{"formula": "reaction PtCl2(CO)2* → PtCl2(CO)* + CO* on Si-terminated PtSi(011) (axes b < a < c) precovered with 3.8 N(CH3)2 per nm²", "case": "periodic surface cell of 1.58 square nanometres", "xc": "rev-vdW-DF2", "remark": "DFT didn't follow the whole path", "platinum-carbon distance in the activated complex (bond being broken) [Å]": 2.23, "rigid-slab imaginary frequency at the first-order saddle point, given as a positive number [cm-1]": 156, "net QTAIM charge on the adsorbate in the transition state [e]": -1.29, "E_ZPE(TS) − E_ZPE(IS) [eV]": -0.06}
{"formula": "the reaction Pt(CH3)2(Cp)* → Pt(CH3)2* + (Cp)* on Pt(111)", "xc": "rev-vdW-DF2", "platinum-carbon distance in the activated complex (bond being broken) [Å]": 2.41, "rigid-slab imaginary frequency at the first-order saddle point, given as a positive number [cm-1]": 92, "net QTAIM charge on the adsorbate in the transition state [e]": 0.25, "E_ZPE(TS) − E_ZPE(IS) [eV]": -0.07}